DFT results

[Cu(OH)(H2O)5]²⁺ dissolved in water, octahedral triplet, two unpaired electrons by ωB97M-V/SMD//B3LYP-D4 with no outer waters (remark: a ligand is largely a radical, so the oxidation state is only formal) => minimum Cu–water Wiberg bond order 0.08, max. WBI(Cu–OH2) 0.18, Wiberg bond index (WBI) between Cu and the hydroxo ligand 0.07